| crystal | space group | case | theory | result |
|---|---|---|---|---|
| perovskite cadmium metastannate | - | gallium at the tin position, 1 in 8 | r2SCAN | lattice parameter along the a axis 5.587 Å; unit-cell parameter b 7.872 Å; lattice parameter c 5.445 Å; average distance from the impurity site to the 6 nearest atoms 2.011 Å; lattice volume change on a per-atom basis -1.199 % |
| rhombohedral Ag3Ti3S8 | R-3m, No. 166 | tin at the titanium position, 1 in 6 | BEEF-vdW | substitution energy E_sub 2.77 eV |
| orthorhombic Ni2Pd4Ge2Si | Amm2, No. 38 | - | r2SCAN | mean atomic volume 13.6 A^3/atom |
| cubic InAg2Zr | Fm-3m, No. 225 | - | BEEF-vdW | density of states N(E) averaged over approximately E_F ± 0.2 eV 0.392 states/eV per atom; Fermi velocity averaged over the Fermi surface 6.168 10⁵ m/s |
| trigonal Sn2CuAu | P-3m1, No. 164 | - | PBEsol | density of states N(E) averaged over approximately E_F ± 0.4 eV 0.327 states/eV per atom |
| VHf2S4Te2 | - | neutral vanadium antisite on the tellurium site in a sheet, 27-atom cell | PBEsol | density of states N(E) averaged over approximately E_F ± 0.4 eV 0.516 states/eV per atom; spin polarization near E_F 42.18 %; net spin magnetisation per cell 9.03 Bohr magnetons; maximum spin magnetic moment on a single atom 2.635 Bohr magnetons |
| monoclinic HgCd3Mg2S6 | Cm, No. 8 | neutral vacant sulfur site (next to 3 Cd and 1 Mg), 36-atom cell | HSE06 | theoretical widest band gap in the vicinity of the Fermi level 2.211 eV; theoretical HOMO-LUMO energy gap ΔE_HL 2.211 eV |
| monoclinic ordered Hf0.5Zr0.5SnS4 | P2/m, No. 10 | - | rev-vdW-DF2 | reflectivity R(λ = 589 nm) 35.25 %; refractive index at 589 nm 3.345; Im(ñ) at 589 nm 1.336; refractive index at 193 nm 2.112; Im(ñ) at 193 nm 2.478 |